Simulation summary

With HSE06, we obtain for clinopyroxene LiCrGe$_{2}$O$_{6}$ (P2$_{1}$/c) a calculated smallest direct gap of 4.76 eV.

With r²SCANh, we obtain for gamma-CuBr (F-43m) a calculated smallest direct gap of 1.79 eV. In experiments on it, the band gap is 3.07 eV (zincblende, 4 K, two-photon absorption).